crystal & space group & system & functional & result \\
\hline
Ba2LaTaO6 & C2/m & - & GGA-PBEsol & formation energy from the elements -3.17 eV/atom \\
PtAuCd2Ge2 & R-3m & - & SevenNet-l3i5 (machine-learned potential) & Voigt–Reuss–Hill shear modulus 7.36 GPa; E_VRH 21.12 GPa; elastic stiffness coefficient c11 75.18 GPa; elastic stiffness coefficient c12 62.41 GPa; elastic stiffness coefficient c13 45.33 GPa; elastic stiffness coefficient c33 53.23 GPa \\
ordered Cd0.5Zn0.5WO4 & P2 & ε_[010] = +1.5%, uniaxial & HSE06@PBE & calculated E_g^dir 4.758 eV \\
half-Heusler GdNiSb & - & - & GGA-PBE & net magnetic moment μ 2.33 Bohr magnetons per atom \\
ZnCd5Te6 & P31m & +2% (0001) biaxial strain & WC & calculated E_g^dir 0.762 eV \\
Si5C3 & Cm & - & MS2 & calculated electronic band gap 0.00 eV \\
delafossite copper tantalum nitride & R-3m & - & LAK & formation energy from the elements -0.78 eV/atom \\
LaRu4P12 & Im-3 & - & r²SCAN & density of electronic states g(E) within roughly 0.4 eV on either side of the Fermi level 0.207 states/eV per atom \\